{"formula": "ordered Ge₀.₂₅Si₀.₇₅", "sg": "No. 156", "case": "(0001) biaxial strain, ε = -2.4%", "xc": "LAK", "volume per atom [Å^3/atom]": 20}